| formula | symmetry | system | method | remark | result |
|---|---|---|---|---|---|
| α-tin monoxide | P4/nmm | Br$_{\mathrm{O}}$, at the chemical-potential limit giving the lowest formation energy, Δμ(Br) = -1.25 eV, Δμ(O) = -2.93 eV (elemental references) | r²SCAN+rVV10 with HSE06 band edges | an unsure finite-size correction; not converged with the cell's size; not checked against measurements | E$_{form}$ at the VBM (q = +1) 2.67 eV; E$_{form}$ (E$_{F}$ at midgap) 2.81 eV |
| low quartz (silica) | - | Ir$_{\mathrm{Si}}$, charge -3, spin 1, about C1 symmetry, nucleus: O with 1 Si at 1.56 Å and 1 Ir at 2.18 Å, 2.18 Å from the atom with the most spin | r²SCAN on HSE06 geometries | the ground state is unsure; in a test radical the isotropic part was over 25% off the all-electron value | isotropic part of the ¹⁷O hyperfine tensor -63.2 MHz; ¹⁷O axial hyperfine parameter b with A∥ = a + 2b -9.84 MHz |
| fcc Rh(111) with one surface Rh vacancy per cell | - | 100 Å² surface cell | PBEsol + Boltzmann transport | the same calculation in r2SCAN missed its lab check | surface diffuseness 1 − p (0 = fully specular) 0.779; dρ/d(1/t) per surface in the thick-film limit 4.07 μΩ cm nm; diffuse scattering cross section per defect 15.7 Å²; defect contribution to resistivity times film thickness, relative to the clean surface and normalized to 1 defect/nm² 0.82 μΩ cm nm |
| the reaction Al(C2H5)2* + CuCl* → Al(C2H5)2Cl* + Cu* on Al-terminated θ-CuAl2(001) | - | - | harmonic transition-state theory on r²SCAN+rVV10//rev-vdW-DF2 | the same calculation in rev-vdW-DF2 missed its lab check on barriers; the surface itself rearranges | base-10 logarithm of the per-site reverse rate constant in s⁻¹ at 300 °C and unit coverages 3.7 |
| ZnTe | F-43m | slip by 1/6[11-2] on (111), in the glide set, with 10×10²⁰ free holes per cm³ | r2SCAN | - | magnitude of the slip vector 2.496 Å |
| free-standing ($\bar{1}$11) slab of monoclinic (P21/c) HfO$_{2}$ with 6 cation layers | - | bare, doped with 1 Zr for Hf per 44 Å² cell, dopants in the second cation layer | one-shot HSE06 on r²SCAN+rVV10 orbitals and geometries | not checked against measurements | solution energy (taking up monoclinic ZrO2 and giving off monoclinic HfO2) 0.003 eV per Zr |
| the gas-phase reaction Hf(MeCp)F3 → Hf(MeCp)F2 + F | - | - | ωB97M-V//PBE0-D3(BJ) | not checked against measurements | reaction enthalpy for bond cleavage at 298 K 652.8 kJ/mol; reaction Gibbs energy, Δ$_{r}$G, at T = 298 K and p = 1 bar 610 kJ/mol; reaction Gibbs energy, Δ$_{r}$G, at T = 500 K and p = 1 bar 582 kJ/mol; reaction Gibbs energy, Δ$_{r}$G, at T = 700 K and p = 1 bar 554 kJ/mol |
| the transition state in the aqueous cleavage of the Si-O bond of Si(CH3)2(OH)-OSiH3 (a cluster model of a low-k organosilicate) by HF with H3O⁺ | - | 3 further explicit waters, etchant at 1 mol/L, its parts already together, direct path with no adduct; at this point: Si-F forms, Si-O breaks and 3 H transfers | B3LYP-D4/C-PCM | - | r(Si–O_leaving) 1.809 Å; imaginary-mode frequency ν$_{i}$ (magnitude) 164 cm-1; incipient Si–F bond length 2.044 Å; attack angle relative to the bond to the leaving group 174 ° |
| amorphous InGaZnO$_{4}$ with a low mass density of 4.75 g cm⁻³ | - | O atom (bonded to 2 In, 1 Ga and 1 Zn at 1.94 to 2.27 Å), defect-free, melt-quenched sample 7 | r2SCAN | such values missed their lab check; a learned potential made the glass; the sign means little, as η is near 1 | nuclear quadrupole coupling constant C_Q of ¹⁷O 2.55 MHz; asymmetry η$_{Q}$ of the quadrupole coupling tensor 0.94 |
| wurtzite AlN with Sc on 16.7% of the cation sites | - | (0001) film at +3% biaxial strain, one quasi-random Al40Sc8N48 cell, lowest unconstrained path found for polarization reversal in 48 formula units | HSE06 on r²SCAN+rVV10 geometries | not checked against measurements | barrier height for polarization switching 58.2 meV per formula unit |
| H_i defect in amorphous In-Ga-Zn oxide, cation ratio In:Ga:Zn = 1:1:4 | - | site mean, E$_{F}$ set to the CBM, μ = ½E(H$_{2}$) | HSE06 (relaxed in HSE06) | a learned potential made the glass; not checked against measurements; some of its traps are shallow in r2SCAN, and may ionise in a larger cell | energy of formation for charge state -1 0.53 eV |
| CH$_{2}$C(O)CHC(O)CHO_ads on copper (111) | - | - | rev-vdW-DF2 | some starts fell apart, so it may be short-lived | net Bader charge of the adsorbate -1.40 e; ΔWF on adsorption, 0.9 nm² per adsorbate -0.31 eV; largest harmonic frequency of the adsorbed species 3092 cm-1 |
| reaction Al(N(CH3)2)3(g) + Ir(CH2CHCH2)(CO)3(g) → IrAl(s) + 3 CH3NCH2(g) + 3/2 C2H4(g) + 3 CO(g) + H2(g) | - | - | r²SCAN+rVV10//rev-vdW-DF2 | this method missed its lab check, putting depositions too far uphill | ΔE$_{el}$ for the reaction 4.95 eV; Gibbs free energy of reaction at 200 °C and 1 bar partial pressure of each gas -0.27 eV; Gibbs free energy of reaction at 300 °C and 1 bar partial pressure of each gas -1.23 eV; Gibbs free energy of reaction at 400 °C and 1 bar partial pressure of each gas -2.17 eV |
| H-covered Si(001)-2×1 | - | band of the Si-B stretch of BH2 bonded to two Si (mixed with the wag of BH2 bonded to two Si; motion of the slab's own bonds; the higher in wavenumber of 2 such; one mode per cell) at the reacting site after the step BH3(g) + H* → BH2* + H2(g) (at a surface Si atom), 2.4 nm² cell | rev-vdW-DF2 | not checked against measurements; the product may have lower forms | infrared band strength per cell for out-of-plane polarisation 0.9 km/mol |
| gas-phase reaction GeMe3(NSi2H6) → GeMe3 + NSi2H6 | - | NSi2H6: disilylamido | PBE0-D3(BJ) | - | Ge-L bond length in the reactant (L = leaving ligand, bound through N) 1.872 Å; sum of Wiberg-Mayer bond orders to the leaving ligand 0.79; inverse compliance constant of the breaking bond 285 N/m; net Bader charge on the leaving group in the reactant -0.61 e; electronic dissociation energy to unrelaxed fragments 418 kJ/mol |
| silicon dangling bond with two N neighbors and one O neighbor, near the interface between Si(001) and Si$_{2}$N$_{2}$O | - | 3.5 Å into the amorphous Si2N2O from interface 1, total charge 0, reaction: Si-H + H2O → Si-OH + H2 | RPBE | one path at one site in one model; not checked against measurements | energy barrier from the initial state to the transition state 1.56 eV; barrier height for the reverse reaction 1.58 eV; reaction energy, ΔE -0.02 eV |